{"formula": "Se-site-doped 2H-MoSe2 (P63/mmc) with an atomic ratio P/(Se + P) of 2.08% (6.7×10²⁰ cm⁻³)", "case": "bulk layered crystal, periodic array of neutral dopants, at the undoped r2SCAN+rVV10 lattice, no spin-orbit coupling", "xc": "LAK on r2SCAN+rVV10 geometries", "remark": "the same calculation in HSE06 missed its lab check; the sampled k-points may miss some valleys", "optical effective mass of the undoped host with the same number of holes in a jellium background [mₑ]": 0.993, "unscreened free-carrier plasma energy of the dopant-free host under p-type jellium doping to the same carrier concentration [eV]": 0.967}
{"formula": "NaCl-type Al0.67Sc0.33N with magnesium substituting for 6.25% of the cations and charge-balancing vacancies at 2.08% of the nitrogen positions", "case": "stress-free, one quasi-random Al29Sc16Mg3N47 cell", "xc": "DFT-r2SCAN", "remark": "not checked against measurements", "lattice parameter a [Å]": 4.241}